formula, symmetry, theory, volume per atom [Å³/atom]
ReLi₄NaO₆, C2/m, DFT (r2SCAN), 9
PtPd₃Sr₂As₄, P-4m2, DFT (r2SCAN), 20
AlCaGe, Pnma, DFT (r2SCAN), 22
IrTlRbCl₆, P312, r²SCAN+rVV10, 31
EuKF₄, Pnma, DFT (r2SCAN), 15
Tl2YScTe4, P2/m, r²SCAN+rVV10, 33
Pu₃CdTl₄O₁₂, Im-3m, DFT (r2SCAN), 16
MgNiAl2, Pnma, DFT (r2SCAN), 15
PdZrMg, P-62m, DFT (r2SCAN), 19
Ga₂Cu₂Ba, I4/mmm, DFT (r2SCAN), 22
In₃Pd₄Ti, P4/mmm, DFT (r2SCAN), 17
LaCoSi3, Cmmm, DFT (r2SCAN), 18